* CoPtO2 (R-3m): DFT-PBEsol (remark: not checked against measurements) product of bulk resistivity and electron mean free path for current along a, with constant mean free path 13.7 ×10⁻¹⁶ Ω m², c-axis ρ₀λ figure of merit in the constant-mean-free-path approximation 6800 ×10⁻¹⁶ Ω m², directionally averaged resistivity–mean free path product, constant-λ approximation 20.6 ×10⁻¹⁶ Ω m²